{"formula": "Pb3SeTe2", "sg": "P-3m1", "xc": "r2SCAN meta-GGA", "calculated density [g cm⁻³]": 8.018, "mean NN distance [Å]": 3.185, "lattice constant a [Å]": 4.537, "unit-cell parameter c [Å]": 11.10, "Pb-site bond length averaged over the 6 nearest neighbours [Å]": 3.209}
{"formula": "intermetallic IrAg3", "sg": "Pnnm", "xc": "DFT (PBE)", "calculated density [g cm⁻³]": 12.79, "mean NN distance [Å]": 2.753, "lattice constant a [Å]": 5.086, "cell length b [Å]": 9.571, "unit-cell parameter c [Å]": 2.753, "Ir-site bond length averaged over the 12 nearest neighbours [Å]": 2.869}